PBEsol gives rhombohedral RbK4AgAs2 (R-3m) a calculated E_gap of 0.71 eV. r2SCAN predicts that rhombohedral In4Cd3 (R-3m) (P = 4.5 GPa) (remark: doubtful) has a near-Fermi-level density of states (DOS, window half-width ≈ 0.2 eV) of 0.384 states/eV per atom. r2SCAN gives orthorhombic Sn3Si5 (Pmm2) a ρ of 4.105 g/cm³, a mean distance to the closest neighbouring atom of 2.478 angstrom, a lattice constant a of 4.102 angstrom, a unit-cell edge length b of 4.141 angstrom, a unit cell dimension c of 11.82 angstrom and a ⟨d⟩ from the Sn site to its 4 NNs of 2.635 angstrom. HLE17 predicts that rhombohedral Cd2CrAl3O8 (R-3m) (under +3.38% shear between [11-20] and [0001]) has a magnetic moment per atom of 0.21 μ_B/atom. MACE-MPA-0 (machine-learned potential) gives trigonal Co2PtNi3 (P3m1) ((0001) in-plane biaxial strain of -2.4%) a strain energy of 21.10 meV per atom and a mean biaxial stress (tension positive) of -12.38 GPa. MS2 gives Mn2Ga3 (P-3m1) a magnetic moment per atom of 0.73 μ_B/atom. r2SCAN predicts that rhombohedral LiCdSeH (R-3m) (using the LiZnSeH cell parameters) has a harmonic mean of the directional hole effective masses of 0.635 mₑ. CHGNet 0.3.0 (machine-learned potential) predicts that tetragonal NaLi2MoO4 (P-42c) (remark: doubtful: it relaxed to a cell whose proportions differ from the given one's by over 8%) has a largest normal-mode wavenumber at the simulation cell's Brillouin-zone center of 1237 cm^-1. PBEsol gives triclinic Ni6Ag2Sn4BiSb (P1) a volume of 17.3 Å^3/atom. SevenNet-0 (machine-learned potential) predicts that cubic WCo (Pm-3m) (remark: not the ground state) has a volume of 13.7 Å^3/atom. GFN1-xTB (tight binding) gives monoclinic GaB5N3As3 (Cm) a volume of 12.3 Å^3/atom. HSE06 gives orthorhombic Cs3RbSe2 (Fmmm) a calculated E_gap of 2.54 eV. PBEsol gives Ca2ScCu4Ge3 (P-4m2) a lowest zone-centre optic mode frequency (negative when imaginary) of 66.22 cm^-1. HSE06 predicts that monoclinic Sr3Mg3SeTeS4 (C2) has a calculated E_gap of 2.73 eV. B3PW91 gives rhombohedral GdKSe2 (R-3m) a magnetic moment per atom of 1.75 μ_B/atom. r2SCAN+rVV10 gives cubic VGaF3 (Pm-3m) (under biaxial strain of +2% in the (001) plane, other dimensions fixed) a magnetic moment per atom of 0.00 μ_B/atom.